Calculated properties

At the DFT (r2SCAN) level, orthorhombic manganese iron cobalt boride MnFeCo2B2 (space group Fmm2, orthorhombic) (remark: doubtful: it includes the strain energy of another functional's geometry) shows a ΔH_mix relative to FeCoB (Fmmm) and MnCoB (Fmmm) of 12.87 meV/atom.